Calculated properties

According to r²SCAN ΔSCF on r²SCAN+rVV10 geometries, an N atom (bonded to 3 C and Al) of intact adsorbed AlH3(NEtMe2) on bare Cu(111) (coverage 1.14 per nm²) (remark: not checked against measurements; at best metastable, as a reacted form is lower) has an initial-state part of the N 1s shift (relative to N bonded to 3 C and Al in gaseous AlH3(NEtMe2), after adding the adsorbate-free surface's work function) of 1.43 eV.
According to r²SCAN ΔSCF on r²SCAN+rVV10 geometries, an N atom (bonded to 2 C and Hf) of intact adsorbed HfCp(NMe2)3 on bare (110) face of RuAl (surface coverage 1.00 nm⁻²) (remark: not checked against measurements; partly dissociated, with a bond stretched by over 18%; at best metastable, as a reacted form is lower) has an initial-state part of the N 1s shift (relative to N bonded to 2 C and Hf in gaseous HfCp(NMe2)3, a mean over 3 such atoms, after adding the adsorbate-free surface's work function) of 1.21 eV.
At the r²SCAN ΔSCF on r²SCAN+rVV10 geometries level, an N atom (in C12H29N3Ta; bonded to C and Ta, and to Ti of the surface) of the adsorbed product of the step Ta(NtBu)(NEt2)3 → Ta(NtBu)(NEt2)2* + NEt2* on bare (100) face of TiN (surface coverage 0.86 nm⁻²) (remark: its lab check passed, but had no case like this; the product may have lower forms) shows an initial-state part of BE(N 1s) − BE(substrate N 1s) of -0.02 eV.
At the r²SCAN ΔSCF on r²SCAN+rVV10 geometries level, an N atom (in N2, which has no bond to the surface; bonded to N; one of 2 alike) of reacted N2O (split into N2 (with no bond to the surface) and O (on Si)) on NH2/H-terminated Si(100)-(2×1) (one of each per dimer, all NH2 on the same side of the dimer row) (surface coverage 0.85 nm⁻²) (remark: not checked against measurements; other products may be lower) shows a N 1s initial-state shift vs N bound to N in gaseous N2O of 0.17 eV.